First-principles data

ZnCuP$_2$O$_7$ (P1) was studied in r²SCAN, where its formation energy equals -1.99 eV per atom.

ordered Cs$_{1.5}$Rb$_{0.5}$S (P-4m2) was studied in DFT-LDA (remark: doubtful: it includes the strain energy of another functional's geometry), where its formation energy equals -1.14 eV per atom.

InAl5Sb6 (P3m1) was studied in DFT-LDA (remark: doubtful: it includes the strain energy of another functional's geometry), where its formation energy equals -0.16 eV per atom.

When VP (P63/mmc) is measured, the formation enthalpy is -255.2 kJ/mol (298 K). vanadium phosphide (Cmcm) was studied in GGA-PBEsol, where its formation energy equals -0.76 eV per atom.

Within SevenNet-l3i5 (machine-learned potential), Mo$_3$Cu$_2$ (I4/mmm) (remark: doubtful: it relaxed to a cell whose proportions differ from the given one's by over 8%) is found to have a formation energy of 0.17 eV per atom.

Within GGA-PBEsol, W$_2$TiC$_3$ (I4/mmm) is found to have a formation energy of -0.28 eV per atom.

Within PET-OMAD-S (machine-learned potential), Nb$_3$Ta$_2$Mo$_2$ (R-3m) is found to have a formation energy of -0.10 eV per atom.

HfZr$_2$PbO$_8$ (I-42m) was studied in r²SCAN, where its formation energy equals -3.02 eV per atom.

WAlS$_4$ (Cmmm) was studied in r²SCAN, where its formation energy equals -0.69 eV per atom.

ordered BiSbS$_{0.5}$Se$_{0.5}$Te$_2$ (Cm) was studied in PBEsol+D3(BJ), where its formation energy equals -0.25 eV per atom.

Within PET-OMAD-S (machine-learned potential), Ba2BN2I (R-3m) is found to have a formation energy of -1.34 eV per atom.

ordered PbGe$_{0.6}$Si$_{0.4}$ (R3m) was studied in GGA-PBEsol, where its formation energy equals 0.26 eV per atom.

VSn (P2$_1$3) was studied in GGA-PBEsol, where its formation energy equals 0.03 eV per atom.

CaSnO3 (Cmcm) was studied in GGA-PBEsol, where its formation energy equals -2.32 eV per atom.

Within r²SCAN, Ti$_2$WIn (P4/mmm) is found to have a formation energy of -0.23 eV per atom.

NaBaNb$_2$O$_6$ (P4/mmm) was studied in BEEF-vdW, where its formation energy equals -2.75 eV per atom.

MgGdPtGe$_2$ (I-4m2) was studied in HSE, where its formation energy equals -0.85 eV per atom.

LaAu$_4$ (I4/mmm) was studied in optB86b-vdW, where its formation energy equals -0.59 eV per atom.

Within r²SCAN, Cu$_5$In (C2/m) is found to have a formation energy of 0.03 eV per atom.

Within GGA-PBEsol, VSiC$_2$ (Pmn2$_1$) is found to have a formation energy of 0.11 eV per atom.

Within r²SCAN, InAlTe$_3$ (P2$_1$/m) is found to have a formation energy of -0.46 eV per atom.

Nb$_3$Mo$_3$Al$_2$ (Pmm2) was studied in r²SCAN, where its formation energy equals -0.25 eV per atom.

Within HSE, ordered Ga$_{0.75}$Al$_{0.25}$As$_{0.75}$Sb$_{0.25}$ (R3m) is found to have a formation energy of -0.41 eV per atom.

Within r²SCAN+D4, Ag$_4$In (I4/m) is found to have a formation energy of -0.05 eV per atom.